DFT results

Q: What does rev-vdW-DF2 give for the surface reaction CH2CH* + O* ⟶ C2H2* + OH* on the Ru(10-11) slab?
A: The d(C–H) at the transition state for the bond being cleaved is 1.40 Å, the hydrogen-oxygen distance in the activated complex (bond being formed) is 1.37 Å, the imaginary frequency of the transition state (magnitude, rigid slab) is 1489 cm⁻¹, the transition-state net Bader charge of the adsorbate is -1.20 e and the ΔZPE‡ (forward) is -0.15 eV.

Q: What does rev-vdW-DF2 give for the reaction Mo((CH3)3CN)2(N(CH3)2)2* → Mo(CH3C(CH2)(CH3)N)((CH3)3CN)(N(CH3)2)2* + H* on Mo(110) precovered with 9.1 NH per nm² (slab cell with a surface area of 1.75 nm²) (remark: the layer rearranges into a higher form than its reference, and a lower one may exist; getting through the layer probably has a higher barrier)?
A: The d(C–H) at the transition state for the bond being cleaved is 1.48 Å, the imaginary frequency of the transition state (magnitude, rigid slab) is 933 cm⁻¹, the transition-state net Bader charge of the adsorbate is -1.09 e and the ΔZPE‡ (forward) is -0.01 eV.